Computed values

hafnium titanium sulfide Hf2TiS6 (#12) by r2SCAN+D3(BJ) => mean bond length at the S site for 3-fold coordination 2.501 angstrom
TiSn3Te7S (#6) by rVV10 => mean bond length at the S site for 3-fold coordination 2.600 angstrom, mean bond length at the Te site for 3-fold coordination 3.003 angstrom
In3GaTeSe2S (Pm) by r2SCAN => mean bond length at the S site for 3-fold coordination 2.495 angstrom, mean bond length at the Se site for 3-fold coordination 2.629 angstrom
Hf3Se2S3Te (#1) by HSE06+D3 => mean bond length at the S site for 3-fold coordination 2.529 angstrom
ScZn2SbSO5 (#1) by r2SCAN => mean bond length at the S site for 3-fold coordination 2.395 angstrom
W3MoS7O (#6) by r2SCAN+D3(BJ) => mean bond length at the S site for 3-fold coordination 2.397 angstrom, mean bond length at the O site for 3-fold coordination 2.089 angstrom
Sn2S3 (tin sesquisulfide) (#12) by r2SCAN+rVV10 => mean bond length at the S site for 3-fold coordination 2.578 angstrom
Ge2PtS6 (#12) by r2SCAN+rVV10 => mean bond length at the S site for 3-fold coordination 2.397 angstrom
In3Ga3Se2STe3 (P1) by r2SCAN+D3(BJ) => mean bond length at the S site for 3-fold coordination 2.494 angstrom
TiSn3S8 (P2/m) by rVV10 => mean bond length at the S site for 3-fold coordination 2.583 angstrom
W2Al2S3O5 (P1) by PBEsol => mean bond length at the S site for 3-fold coordination 2.334 angstrom
ordered In0.75Ga0.25Te0.5S0.5 (#8) by r2SCAN+D3(BJ) => mean bond length at the S site for 3-fold coordination 2.502 angstrom
NaCu2PSeS3 (Cm) by HSE06 => mean bond length at the S site for 3-fold coordination 2.252 angstrom, mean bond length at the Se site for 3-fold coordination 2.397 angstrom
ordered Hf0.5Ti0.5S2 (#15) by r2SCAN+rVV10 => mean bond length at the S site for 3-fold coordination 2.483 angstrom
Li2PbGeTeS2Se (#8) by HSE06 => mean bond length at the S site for 3-fold coordination 2.437 angstrom, mean bond length at the Te site for 3-fold coordination 2.709 angstrom
ordered WSe0.5S0.5Te (#1) by r2SCAN+D3(BJ) => mean bond length at the S site for 3-fold coordination 2.407 angstrom
NaBaAgSnTe2S2 (C2) by r2SCAN => mean bond length at the S site for 3-fold coordination 2.743 angstrom, mean bond length at the Te site for 3-fold coordination 2.855 angstrom
Sc2S3 (scandium sesquisulfide) (#11) by r2SCAN => mean bond length at the S site for 3-fold coordination 2.554 angstrom
ordered PtSe0.75S1.25 (#6) by rVV10 => mean bond length at the S site for 3-fold coordination 2.439 angstrom, mean bond length at the Se site for 3-fold coordination 2.553 angstrom
ordered Ga2Se2.5S0.5 (#8) by r2SCAN+D3(BJ) => mean bond length at the S site for 3-fold coordination 2.474 angstrom, mean bond length at the Se site for 3-fold coordination 2.494 angstrom
NbNS (#14) by r2SCAN => mean bond length at the S site for 3-fold coordination 2.565 angstrom
ordered Ga2SeTe0.5S1.5 (#1) by r2SCAN => mean bond length at the S site for 3-fold coordination 2.349 angstrom
Pt3TeSSe4 (#8) by r2SCAN+D3(BJ) => mean bond length at the S site for 3-fold coordination 2.420 angstrom, mean bond length at the Te site for 3-fold coordination 2.637 angstrom
HfZrPtTeS5 (#8) by r2SCAN+rVV10 => mean bond length at the S site for 3-fold coordination 2.514 angstrom, mean bond length at the Te site for 3-fold coordination 2.841 angstrom
W4Se3STe4 (Pm) by r2SCAN+rVV10 => mean bond length at the S site for 3-fold coordination 2.431 angstrom, mean bond length at the Se site for 3-fold coordination 2.548 angstrom
ordered GaAlTe1.5S1.5 (#8) by r2SCAN+D3(BJ) => mean bond length at the S site for 3-fold coordination 2.401 angstrom, mean bond length at the Te site for 3-fold coordination 2.685 angstrom
ordered Ga2Se0.5S2.5 (#8) by r2SCAN+D3(BJ) => mean bond length at the S site for 3-fold coordination 2.393 angstrom, mean bond length at the Se site for 3-fold coordination 2.434 angstrom
ordered WSe0.25S0.75Te (#6) by r2SCAN+rVV10 => mean bond length at the S site for 3-fold coordination 2.431 angstrom, mean bond length at the Se site for 3-fold coordination 2.549 angstrom
ordered KAgCdSe0.5S1.5 (#1) by r2SCAN => mean bond length at the S site for 3-fold coordination 2.525 angstrom
Au2CdSiS3Te (#8) by HSE06 => mean bond length at the S site for 3-fold coordination 2.354 angstrom
potassium cadmium thorium sulfide K2CdThS4 (#10) by r2SCAN => mean bond length at the S site for 3-fold coordination 2.805 angstrom
ordered SbTeSe0.5S0.5 (#2) by PBEsol => mean bond length at the S site for 3-fold coordination 2.672 angstrom